DFT results

r2SCAN+rVV10 run on Ge_2Si≡Ge• near SiO2 on relaxed Si0.25Ge0.75(001), 0.5 Å into the Si0.25Ge0.75 from interface 2, total charge 0, reaction: Ge• + HCl → Ge-Cl + H (remark: one path at one site in one model; not checked against measurements) finished: ΔE_rxn = 1.14 eV